Q: What does r2SCAN meta-GGA give for La6CoIr2 [P2_1/c]?
A: The free-carrier plasma frequency is 2.01 eV, the √⟨v_F²⟩ is 2.07 ×10⁵ m/s, the product of electrical resistivity ρ and carrier mean free path λ is 27.5 ×10⁻¹⁶ Ω m², the min. plasma freq. is 1.94 eV, the largest intraband plasma frequency is 2.06 eV and the resistivity scaling figure of merit ρλ for the best axis is 26.1 ×10⁻¹⁶ Ω m².

Task: estimate the r2SCAN meta-GGA result for Sr2Ir3ZnSi4 [P-4m2].
Answer: free-carrier plasma frequency 4.28 eV, √⟨v_F²⟩ 4.71 ×10⁵ m/s, product of electrical resistivity ρ and carrier mean free path λ 13.4 ×10⁻¹⁶ Ω m², min. plasma freq. 2.81 eV, largest intraband plasma frequency 4.85 eV and resistivity scaling figure of merit ρλ for the best axis 10.5 ×10⁻¹⁶ Ω m²

Q: What does r2SCAN meta-GGA give for HfNbFe2 [Fm-3m]?
A: The free-carrier plasma frequency is 3.81 eV, the √⟨v_F²⟩ is 3.61 ×10⁵ m/s and the product of electrical resistivity ρ and carrier mean free path λ is 12.9 ×10⁻¹⁶ Ω m².

Q: What does r2SCAN meta-GGA give for YPt5Ge [P4/mmm]?
A: The free-carrier plasma frequency is 4.39 eV, the √⟨v_F²⟩ is 7.51 ×10⁵ m/s, the product of electrical resistivity ρ and carrier mean free path λ is 20.2 ×10⁻¹⁶ Ω m², the min. plasma freq. is 3.54 eV, the largest intraband plasma frequency is 4.75 eV and the resistivity scaling figure of merit ρλ for the best axis is 16.9 ×10⁻¹⁶ Ω m².

Task: estimate the r2SCAN meta-GGA result for MnRhSi [Pnma].
Answer: free-carrier plasma frequency 3.25 eV, √⟨v_F²⟩ 4.62 ×10⁵ m/s, product of electrical resistivity ρ and carrier mean free path λ 23.6 ×10⁻¹⁶ Ω m², min. plasma freq. 3.05 eV, largest intraband plasma frequency 3.50 eV and resistivity scaling figure of merit ρλ for the best axis 20.0 ×10⁻¹⁶ Ω m²

Q: What does r2SCAN meta-GGA give for Zr3CdH [Pm-3m]?
A: The free-carrier plasma frequency is 3.41 eV, the √⟨v_F²⟩ is 4.54 ×10⁵ m/s and the product of electrical resistivity ρ and carrier mean free path λ is 19.4 ×10⁻¹⁶ Ω m².

Task: estimate the r2SCAN meta-GGA result for Y6ZnSe3S2 [C2/m].
Answer: free-carrier plasma frequency 3.26 eV, √⟨v_F²⟩ 5.47 ×10⁵ m/s, product of electrical resistivity ρ and carrier mean free path λ 26.0 ×10⁻¹⁶ Ω m², min. plasma freq. 2.93 eV, largest intraband plasma frequency 3.43 eV and resistivity scaling figure of merit ρλ for the best axis 23.2 ×10⁻¹⁶ Ω m²

Task: estimate the r2SCAN meta-GGA result for Hf3Ni5 [Cmcm].
Answer: free-carrier plasma frequency 2.38 eV, √⟨v_F²⟩ 2.28 ×10⁵ m/s, product of electrical resistivity ρ and carrier mean free path λ 21.1 ×10⁻¹⁶ Ω m², min. plasma freq. 2.09 eV, largest intraband plasma frequency 2.58 eV and resistivity scaling figure of merit ρλ for the best axis 18.8 ×10⁻¹⁶ Ω m²

Task: estimate the r2SCAN meta-GGA result for La3CoGa3Sn2 [P-62m].
Answer: free-carrier plasma frequency 2.48 eV, √⟨v_F²⟩ 3.71 ×10⁵ m/s, product of electrical resistivity ρ and carrier mean free path λ 32.2 ×10⁻¹⁶ Ω m², min. plasma freq. 2.42 eV, largest intraband plasma frequency 2.59 eV and resistivity scaling figure of merit ρλ for the best axis 28.3 ×10⁻¹⁶ Ω m²

Task: estimate the r2SCAN meta-GGA result for LaMg2PtAu [I4mm].
Answer: free-carrier plasma frequency 4.81 eV, √⟨v_F²⟩ 5.68 ×10⁵ m/s, product of electrical resistivity ρ and carrier mean free path λ 12.9 ×10⁻¹⁶ Ω m², min. plasma freq. 4.74 eV, largest intraband plasma frequency 4.95 eV and resistivity scaling figure of merit ρλ for the best axis 12.8 ×10⁻¹⁶ Ω m²

Task: estimate the r2SCAN meta-GGA result for FeNiAs4 [P2/m].
Answer: free-carrier plasma frequency 3.03 eV, √⟨v_F²⟩ 5.55 ×10⁵ m/s, product of electrical resistivity ρ and carrier mean free path λ 31.4 ×10⁻¹⁶ Ω m², min. plasma freq. 1.35 eV, largest intraband plasma frequency 4.66 eV and resistivity scaling figure of merit ρλ for the best axis 14.1 ×10⁻¹⁶ Ω m²

Task: estimate the r²SCAN+rVV10 result for Ba4AuI2Br [P2/m].
Answer: free-carrier plasma frequency 1.85 eV, √⟨v_F²⟩ 3.17 ×10⁵ m/s, product of electrical resistivity ρ and carrier mean free path λ 48.5 ×10⁻¹⁶ Ω m², min. plasma freq. 1.54 eV, largest intraband plasma frequency 2.17 eV and resistivity scaling figure of merit ρλ for the best axis 37.6 ×10⁻¹⁶ Ω m²

Task: estimate the r2SCAN meta-GGA result for V2MoPt8 [C2/m].
Answer: free-carrier plasma frequency 2.39 eV, √⟨v_F²⟩ 2.17 ×10⁵ m/s, product of electrical resistivity ρ and carrier mean free path λ 20.9 ×10⁻¹⁶ Ω m², min. plasma freq. 1.70 eV, largest intraband plasma frequency 2.97 eV and resistivity scaling figure of merit ρλ for the best axis 13.5 ×10⁻¹⁶ Ω m²

Q: What does r2SCAN meta-GGA give for Sr2MnZn2As2O2 [I4/mmm]?
A: The free-carrier plasma frequency is 2.04 eV, the √⟨v_F²⟩ is 6.57 ×10⁵ m/s, the product of electrical resistivity ρ and carrier mean free path λ is 80.6 ×10⁻¹⁶ Ω m², the min. plasma freq. is 0.21 eV, the largest intraband plasma frequency is 2.50 eV and the resistivity scaling figure of merit ρλ for the best axis is 54.0 ×10⁻¹⁶ Ω m².

Q: What does r2SCAN meta-GGA give for Ag2Au [Cmcm]?
A: The free-carrier plasma frequency is 7.93 eV, the √⟨v_F²⟩ is 12.7 ×10⁵ m/s, the product of electrical resistivity ρ and carrier mean free path λ is 10.2 ×10⁻¹⁶ Ω m², the min. plasma freq. is 7.87 eV, the largest intraband plasma frequency is 8.03 eV and the resistivity scaling figure of merit ρλ for the best axis is 10.0 ×10⁻¹⁶ Ω m².

Q: What does r2SCAN meta-GGA give for Sc6Cu5Si [Cmmm]?
A: The free-carrier plasma frequency is 3.51 eV, the √⟨v_F²⟩ is 3.77 ×10⁵ m/s, the product of electrical resistivity ρ and carrier mean free path λ is 15.8 ×10⁻¹⁶ Ω m², the min. plasma freq. is 3.06 eV, the largest intraband plasma frequency is 3.93 eV and the resistivity scaling figure of merit ρλ for the best axis is 12.7 ×10⁻¹⁶ Ω m².

Q: What does r2SCAN meta-GGA give for Sr3Cu2As4 [C2/m]?
A: The free-carrier plasma frequency is 1.00 eV, the √⟨v_F²⟩ is 4.62 ×10⁵ m/s, the product of electrical resistivity ρ and carrier mean free path λ is 263 ×10⁻¹⁶ Ω m², the min. plasma freq. is 0.37 eV, the largest intraband plasma frequency is 1.44 eV and the resistivity scaling figure of merit ρλ for the best axis is 146 ×10⁻¹⁶ Ω m².

Task: estimate the r2SCAN meta-GGA result for DyRh3B [Pm-3m].
Answer: free-carrier plasma frequency 3.62 eV, √⟨v_F²⟩ 3.45 ×10⁵ m/s, product of electrical resistivity ρ and carrier mean free path λ 14.8 ×10⁻¹⁶ Ω m² and current spin polarization -29 %

Q: What does r2SCAN meta-GGA give for Th8HfS17 [C2/m]?
A: The free-carrier plasma frequency is 0.99 eV, the √⟨v_F²⟩ is 1.87 ×10⁵ m/s, the product of electrical resistivity ρ and carrier mean free path λ is 109 ×10⁻¹⁶ Ω m², the min. plasma freq. is 0.27 eV, the largest intraband plasma frequency is 1.40 eV and the resistivity scaling figure of merit ρλ for the best axis is 61.2 ×10⁻¹⁶ Ω m².

Q: What does r2SCAN meta-GGA give for Y8Mg2In [C2/m]?
A: The free-carrier plasma frequency is 1.86 eV, the √⟨v_F²⟩ is 2.16 ×10⁵ m/s, the product of electrical resistivity ρ and carrier mean free path λ is 32.7 ×10⁻¹⁶ Ω m², the min. plasma freq. is 1.45 eV, the largest intraband plasma frequency is 2.10 eV and the resistivity scaling figure of merit ρλ for the best axis is 25.6 ×10⁻¹⁶ Ω m².

Q: What does r2SCAN meta-GGA give for CeRh2Si2 [I4/mmm]?
A: The free-carrier plasma frequency is 2.27 eV, the √⟨v_F²⟩ is 2.21 ×10⁵ m/s, the product of electrical resistivity ρ and carrier mean free path λ is 24.4 ×10⁻¹⁶ Ω m², the min. plasma freq. is 2.18 eV, the largest intraband plasma frequency is 2.45 eV and the resistivity scaling figure of merit ρλ for the best axis is 23.5 ×10⁻¹⁶ Ω m².

Q: What does r2SCAN meta-GGA give for Sc3HfAu4 [R-3m]?
A: The free-carrier plasma frequency is 4.63 eV, the √⟨v_F²⟩ is 4.73 ×10⁵ m/s, the product of electrical resistivity ρ and carrier mean free path λ is 11.7 ×10⁻¹⁶ Ω m², the min. plasma freq. is 4.52 eV, the largest intraband plasma frequency is 4.68 eV and the resistivity scaling figure of merit ρλ for the best axis is 11.6 ×10⁻¹⁶ Ω m².

Q: What does r2SCAN meta-GGA give for Mo3RuB3 [Cmcm]?
A: The free-carrier plasma frequency is 3.70 eV, the √⟨v_F²⟩ is 3.19 ×10⁵ m/s, the product of electrical resistivity ρ and carrier mean free path λ is 12.6 ×10⁻¹⁶ Ω m², the min. plasma freq. is 3.43 eV, the largest intraband plasma frequency is 4.06 eV and the resistivity scaling figure of merit ρλ for the best axis is 11.1 ×10⁻¹⁶ Ω m².

Task: estimate the r2SCAN meta-GGA result for hcp dysprosium.
Answer: free-carrier plasma frequency 3.32 eV, √⟨v_F²⟩ 3.98 ×10⁵ m/s, product of electrical resistivity ρ and carrier mean free path λ 18.2 ×10⁻¹⁶ Ω m², min. plasma freq. 3.08 eV, largest intraband plasma frequency 3.76 eV and resistivity scaling figure of merit ρλ for the best axis 15.3 ×10⁻¹⁶ Ω m²

Q: What does r2SCAN meta-GGA give for Rh2SnP [Pmmn]?
A: The free-carrier plasma frequency is 4.70 eV, the √⟨v_F²⟩ is 5.68 ×10⁵ m/s, the product of electrical resistivity ρ and carrier mean free path λ is 14.1 ×10⁻¹⁶ Ω m², the min. plasma freq. is 4.11 eV, the largest intraband plasma frequency is 5.60 eV and the resistivity scaling figure of merit ρλ for the best axis is 9.61 ×10⁻¹⁶ Ω m².

Task: estimate the r2SCAN meta-GGA result for Zr3IrPd2 [Cmmm].
Answer: free-carrier plasma frequency 4.47 eV, √⟨v_F²⟩ 3.93 ×10⁵ m/s, product of electrical resistivity ρ and carrier mean free path λ 10.5 ×10⁻¹⁶ Ω m², min. plasma freq. 3.27 eV, largest intraband plasma frequency 5.34 eV and resistivity scaling figure of merit ρλ for the best axis 7.80 ×10⁻¹⁶ Ω m²

Task: estimate the r2SCAN meta-GGA result for HfAgAu4 [C2/m].
Answer: free-carrier plasma frequency 5.17 eV, √⟨v_F²⟩ 6.24 ×10⁵ m/s, product of electrical resistivity ρ and carrier mean free path λ 12.7 ×10⁻¹⁶ Ω m², min. plasma freq. 4.72 eV, largest intraband plasma frequency 5.85 eV and resistivity scaling figure of merit ρλ for the best axis 10.2 ×10⁻¹⁶ Ω m²

Q: What does r2SCAN meta-GGA give for GeV2S4 [C2/m]?
A: The free-carrier plasma frequency is 1.04 eV, the √⟨v_F²⟩ is 2.41 ×10⁵ m/s, the product of electrical resistivity ρ and carrier mean free path λ is 124 ×10⁻¹⁶ Ω m², the min. plasma freq. is 0.59 eV, the largest intraband plasma frequency is 1.32 eV and the resistivity scaling figure of merit ρλ for the best axis is 71.7 ×10⁻¹⁶ Ω m².

Q: What does r2SCAN meta-GGA give for Fe4NiPd15 [P4/mmm]?
A: The free-carrier plasma frequency is 5.26 eV, the √⟨v_F²⟩ is 4.96 ×10⁵ m/s, the product of electrical resistivity ρ and carrier mean free path λ is 12.6 ×10⁻¹⁶ Ω m², the min. plasma freq. is 5.19 eV, the largest intraband plasma frequency is 5.29 eV and the resistivity scaling figure of merit ρλ for the best axis is 11.5 ×10⁻¹⁶ Ω m².

Task: estimate the r2SCAN meta-GGA result for Ti2NiPd [Pmm2].
Answer: free-carrier plasma frequency 3.53 eV, √⟨v_F²⟩ 2.70 ×10⁵ m/s, product of electrical resistivity ρ and carrier mean free path λ 11.7 ×10⁻¹⁶ Ω m², min. plasma freq. 2.51 eV, largest intraband plasma frequency 4.53 eV and resistivity scaling figure of merit ρλ for the best axis 7.40 ×10⁻¹⁶ Ω m²

Task: estimate the r2SCAN meta-GGA result for HfAu3Al [Pm-3m].
Answer: free-carrier plasma frequency 4.55 eV, √⟨v_F²⟩ 5.52 ×10⁵ m/s and product of electrical resistivity ρ and carrier mean free path λ 13.7 ×10⁻¹⁶ Ω m²

Q: What does r2SCAN meta-GGA give for ordered Nb3Ga0.5Al0.5 [Pm-3]?
A: The free-carrier plasma frequency is 4.27 eV, the √⟨v_F²⟩ is 2.88 ×10⁵ m/s and the product of electrical resistivity ρ and carrier mean free path λ is 8.45 ×10⁻¹⁶ Ω m².